First-principles data

W3Mo2 (space group C2/m), (001) surface, 10.0 Å film; PBEsol; surface energy σ: 3.65 J m-2